compound	case	theory	remark	shortest Co-Ru distance across the interface [Å]	shortest Si-Ru distance across the interface [Å]
coincidence interface of Si-terminated CoSi2(111) with Ru(0001)	domain matching at 7:13 surface unit cells, 5.2° twist, Ru carrying strains of 2% and 2%	r2SCAN meta-GGA	an idealized interface	2.70	2.28